DFT results

crystal & symmetry & case & method & calculated band gap [eV] \\
\hline
W3GeSi5 & Fmm2 & -1% uniaxial strain along [001] & DFT-PBE & 0.00 \\